Computed values

According to DD-PBE0 on HSE06 geometries, a vacancy–Ti defect pair (Va_{C}–Ti_{Si}) in 4H-silicon carbide (4H polytype, charge +1, spin 1/2, on the hexagonal site of C and the quasi-cubic site of Si, about Cs symmetry, nucleus: C with 4 Si at 1.87 to 1.93 Å, 2.87 Å from the atom with the most spin) has an isotropic ¹³C hyperfine coupling a of 34.8 MHz, an axial ¹³C hyperfine coupling b (A∥ = a + 2b) of 6.26 MHz and a net spin on the atom (in its Voronoi cell) of 0.064 electrons.

According to PBEsol on HSE06 geometries, a substitutional F atom (F_{C}) in diamond (carbon) (charge +2, spin 1/2, about C3v symmetry, nucleus: C with 4 C at 1.53 to 1.57 Å, 2.31 Å from the atom with the most spin, mean of 6 alike) has an isotropic ¹³C hyperfine coupling a of 9.72 MHz, an axial ¹³C hyperfine coupling b (A∥ = a + 2b) of 1.55 MHz and a net spin on the atom (in its Voronoi cell) of 0.013 electrons.